Simulation summary

With LAK on r²SCAN geometries, we obtain for an O atom (bonded to 1 Ga and 3 Zn; 2.87 Å from the defect) at an O vacancy (charge 0; the missing O was bonded to 1 Ga and 3 Zn; nearest metals Ga at 1.6 Å, Zn at 1.8 Å, Zn at 1.8 Å, Zn at 3.1 Å and Ga at 3.4 Å) in amorphous InGaZnO4 cooled from the melt at 3 K/ps (remark: such values missed their lab check; a learned potential made the glass) a NQCC C_Q for ¹⁷O of 1.54 MHz.